First-principles data

[DFT (r2SCAN)] a-InGaZnO₄ obtained at a quenching rate of 270 K ps⁻¹, In atom (bonded to 5 O; 3.02 Å from the defect) at an O vacancy (charge 0; the missing O was bonded to 2 In and 1 Ga; nearest metals Ga at 1.1 Å, In at 2.0 Å, In at 3.0 Å, Zn at 3.2 Å and In at 3.6 Å) (remark: not checked against measurements; a learned potential made the glass; includes a lasting rearrangement of the glass; with the core hole its sign may differ): initial-state In 1s core-level shift (CLS) from the mean In binding energy in the defect-free film = 0.07 eV, In 1s BE shift (initial state only, same atom, defective minus pristine) = -0.50 eV